{"compound": "tetragonal Ti₂CrIr", "space_group": "P4/mmm", "method": "r2SCAN", "net magnetization [Bohr magnetons per atom]": 0.21}
{"compound": "cubic Nb₂VW", "space_group": "Fm3̄m", "method": "r2SCAN", "net magnetization [Bohr magnetons per atom]": 0.00}
{"compound": "hexagonal Sc₆GaTe₂", "space_group": "P6̄2m", "method": "r2SCAN", "net magnetization [Bohr magnetons per atom]": 0.00}
{"compound": "trigonal CsRb₃Zn₂F₉", "space_group": "P3̄m1", "method": "r2SCAN", "net magnetization [Bohr magnetons per atom]": 0.07}
{"compound": "Rb2TlMnCl6", "space_group": "P-1", "method": "r2SCAN+U+rVV10", "net magnetization [Bohr magnetons per atom]": 0.00}
{"compound": "monoclinic CsNpTe₂Cl", "space_group": "P2₁/m", "method": "r2SCAN+rVV10", "net magnetization [Bohr magnetons per atom]": 0.00}
{"compound": "monoclinic Li₃Cr₂NpS₆", "space_group": "C2/m", "method": "r2SCAN", "net magnetization [Bohr magnetons per atom]": 0.00}
{"compound": "orthorhombic LiPaTiSe₄", "space_group": "Imma", "method": "r2SCAN+rVV10", "net magnetization [Bohr magnetons per atom]": 0.29}
{"compound": "orthorhombic Sr₂PaSe₄", "space_group": "Pbam", "method": "r2SCAN+rVV10", "net magnetization [Bohr magnetons per atom]": 0.00}
{"compound": "NaCaPuF6", "space_group": "P3", "method": "r2SCAN", "net magnetization [Bohr magnetons per atom]": 0.00}
{"compound": "rhombohedral ScNi₉In₂", "space_group": "R3̄m", "method": "r2SCAN", "net magnetization [Bohr magnetons per atom]": 0.26}
{"compound": "Lu2MnS4", "space_group": "Fd-3m", "method": "r2SCAN", "net magnetization [Bohr magnetons per atom]": 0.00}